At the r2SCANh level, cadmium pyroborate (space group P1̄) shows a net magnetic moment μ of 0.00 Bohr magnetons per atom.
At the DFT (PBE) level, PtBa₂Te₂ (space group Ibam) shows a net magnetic moment μ of 0.00 Bohr magnetons per atom.
At the HSEsol level, indium(I) chloride (space group Pm3̄m) shows a net magnetic moment μ of 0.00 Bohr magnetons per atom.
At the r2SCAN+rVV10 level, Ca(OH)2·H2O (space group Pmc21) shows a net magnetic moment μ of 0.00 Bohr magnetons per atom.
At the HSEsol level, cubic perovskite TlGeBr₃ shows a net magnetic moment μ of 0.00 Bohr magnetons per atom.
According to r2SCAN meta-GGA, FeVLiSi (space group F4̄3m) has a net magnetic moment μ of 0.00 Bohr magnetons per atom.
According to r2SCAN+rVV10, MnSnO₄H (space group Pc) (remark: the magnetic order is undecided) has a net magnetic moment μ of 0.57 Bohr magnetons per atom.
According to r2SCAN meta-GGA, thallium chloride (space group P6̄m2) has a net magnetic moment μ of 0.00 Bohr magnetons per atom.
At the r2SCAN meta-GGA level, RhAg₂LiF₆ (space group R3̄) shows a net magnetic moment μ of 0.00 Bohr magnetons per atom.
At the r2SCAN+rVV10 level, NbCuTl₂Se₄ (space group Fddd) shows a net magnetic moment μ of 0.00 Bohr magnetons per atom.
According to r2SCAN meta-GGA, ReScC₂ (space group P6₃/mmc) has a net magnetic moment μ of 0.00 Bohr magnetons per atom.
At the DFT (PBE) level, NaKTe (space group Pnma) shows a net magnetic moment μ of 0.00 Bohr magnetons per atom.
According to DFT (PBE), Bi₃LaO₆ (space group P31c) has a net magnetic moment μ of 0.00 Bohr magnetons per atom.
According to r2SCAN+U, CoZnO₂ (space group Pmc2₁) has a net magnetic moment μ of 0.00 Bohr magnetons per atom.
According to r2SCAN+rVV10, MoWSi₄N₈ (space group P6̄m2) has a net magnetic moment μ of 0.00 Bohr magnetons per atom.
At the r2SCAN meta-GGA level, Sn₂NbScLi₂ (space group P3̄m1) shows a net magnetic moment μ of 0.00 Bohr magnetons per atom.